Simulation summary

splitting of RuCl2(CO)2* into RuCl2(CO)* and CO* on the (0001) face of ruthenium with preadsorbed nitrogen at 5.9 × 10¹⁴ cm⁻² (surface cell area 1.02 nm²) was studied in rev-vdW-DF2 (remark: this method puts whole depositions too far uphill; the layer rearranges into a higher form than its reference, and a lower one may exist), where its reaction energy (each species adsorbed separately) equals -0.18 eV. Within RPBE//rev-vdW-DF2, the step in which adsorbed CHCCHCHCC and adsorbed O react to give adsorbed CCCHCHCC and adsorbed OH on Mo(110) (remark: not checked against measurements) is found to have a reaction energy (each species adsorbed separately) of 1.19 eV. Within r2SCAN+rVV10, the reaction O-[C3H9Si]* + HfCp(OMe)3 → O-Hf(C5H5)(OMe)2* + [C3H9Si]OMe (HfCp(OMe)3 = (cyclopentadienyl)trimethoxohafnium) at a full inhibitor layer of (dimethylamino)trimethylsilane (bound by SiMe3(NMe2) + H* → SiC3H9* + C2H7N; 2.8 per nm²), less one molecule per cell, on amorphous SiO2 film surface with an areal OH density of 4.1/nm² (1.45 nm² supercell) (remark: not checked against measurements; one patch of a glass that a learned potential made; the separated products may be too high; the slab has a lower form) is found to have a reaction energy (from the separated reactants to the separated products) of -0.16 eV.